crystal	space group	theory	result
LaPtCu4	F-43m, no. 216	DFT (r2SCAN)	net magnetic moment μ 0.00 Bohr magnetons per atom
Sm6MoO12	R-3, no. 148	hybrid DFT (HSE06)	cell volume per atom 14.4 Å³ per atom
ScTaO4	Cmmm	DFT (r2SCAN)	E_form -3.43 eV/atom
Zr3TiSn4O12	P1	DFT (r2SCAN)	B0 55 GPa